formula  method  R(Sn-Ge_LG) in the reactant, LG = leaving group [Å]  total Wiberg-Mayer bond index to the leaving ligand  relaxed force constant of the cleaved bond, before cleavage [N/m]  Bader charge of the leaving ligand in the reactant [e]  electronic dissociation energy to unrelaxed fragments [kJ/mol]
gas-phase reaction SnMe3(GeH3) → SnMe3 + GeH3  PBE0-D3(BJ)  2.602  0.93  130  -0.18  280